First-principles data

| compound | symmetry | system | functional | result |
|---|---|---|---|---|
| Y2Pt3AlSi4 | P-4m2 | Lu substituting for Y, 1 in 8 | HLE17 | electronic density of states near the Fermi level (within about 0.4 eV) 0.286 states/eV per atom |
| tetragonal MgTiGa2 | P4/mmm | neutral Va_Ti, supercell size: 32 atoms | HSE | electronic density of states near the Fermi level (within about 0.4 eV) 0.327 states/eV per atom |
| Ba4Pd3 | I-43d | neutral Pd vacancy, 28-atom cell | r²SCAN | electronic density of states near the Fermi level (within about 0.4 eV) 0.591 states/eV per atom |
| monoclinic Ba2Ir2BSn2 | C2/m | Pb_Sn, sublattice concentration 1/8 | HSE | electronic density of states near the Fermi level (within about 0.4 eV) 0.311 states/eV per atom |
| tetragonal Hf2CrRh | P4/mmm | neutral Va_Cr, supercell size: 32 atoms | r²SCAN | electronic density of states near the Fermi level (within about 0.4 eV) 0.613 states/eV per atom; spin polarization P close to the Fermi level -47.86 %; total magnetic moment per cell 7.945 μ_B; maximum atom-resolved spin moment 2.620 μ_B |
| Ti2MoRu | P4/mmm | neutral Mo vacancy, 32-atom cell | GGA-PBEsol | electronic density of states near the Fermi level (within about 0.4 eV) 0.915 states/eV per atom |
| tetragonal Ti2Nb2CN3 | P4/mmm | - | LDA | electronic density of states near the Fermi level (within about 0.4 eV) 0.446 states/eV per atom |
| triclinic Pd3As | P1 | Pb_As, sublattice concentration 1/8 | r2SCAN+SOC | electronic density of states near the Fermi level (within about 0.4 eV) 0.426 states/eV per atom |
| trigonal Ag2IrF6 | P-31m | - | TM | electronic density of states near the Fermi level (within about 0.4 eV) 0.597 states/eV per atom; spin polarization P close to the Fermi level -51.07 %; maximum atom-resolved spin moment 0.646 μ_B |
| Cu3PSe4 | P-43m | - | HSE | electronic density of states near the Fermi level (within about 0.4 eV) 0.156 states/eV per atom |
| 6R-TaS2 | - | Sn_Ta (site 2 of 2), sublattice concentration 1/8 | LDA | electronic density of states near the Fermi level (within about 0.4 eV) 0.457 states/eV per atom |
| tetragonal Ba4Sr3CaBi4 | I-42m | - | r²SCAN | electronic density of states near the Fermi level (within about 0.4 eV) 1.039 states/eV per atom |